First-principles data

| crystal | symmetry | system | method | largest shift of a host atom [Å] |
|---|---|---|---|---|
| AgTeF6 | Fm-3m | neutral F interstitial, 32-atom cell | r²SCAN | 0.153 |
| tetragonal YZnSbO | P4/nmm | neutral Sb self-interstitial, 32-atom cell | r²SCAN | 1.341 |